Calculated properties

orthorhombic Bi2O2S in Pnnm, No. 58, substitutional titanium impurity at the bismuth site (Ti_Bi); a hydrogen-like model (on r2SCAN's band mass) (remark: a hydrogen-like estimate); donor transition level below the conduction band minimum: 0.00 eV